cobalt phosphide (CoP$_4$) in Immm, #71, under an applied pressure of 12 GPa by PW91 -> density of states within about 0.2 eV of the Fermi level 0.478 states/eV per atom
Li$_3$AlAs$_2$Mo$_2$O$_{14}$ in P$\bar{1}$, #2 by DFT-LDA -> theoretical band gap 2.73 eV
strontium manganese oxide (SrMnO$_3$) in P6$_3$/mmc, #194, lattice fixed to that of BaMnO$_3$ by HSE06 hybrid DFT -> largest spin moment on one atom 3.000 μB [expt.: unstrained SrMnO3 (cubic, Pm-3m): ordered moment 2.6 μB (for Mn, 77 K)]
lutetium yttrium oxide (LuYO$_3$) in P3m1, #156 by SevenNet-0 (machine-learned potential) -> volume 13.3 Å³/atom
GdPtHgMg intermetallic in F$\bar{4}$3m, #216 by DFT (PBEsol) -> magnetic moment 1.78 μB/atom
barium strontium titanium oxide (BaSrTi$_2$O$_6$) in Imm2, #44, -1.2% uniaxial deformation along [100] by rigid-ion Morse (force field) (remark: doubtful) -> energy relative to the unstrained cell 1.432 meV/atom, uniaxial stress, positive in tension -3.056 GPa
Pb2TiSnO6 in Fm-3m by LAK -> electron effective mass 0.31 m_e
indium gallium arsenide (InGa$_2$As$_3$) in C222$_1$, #20 by MACE-MPA-0 (machine-learned potential) -> formation energy -0.30 eV/atom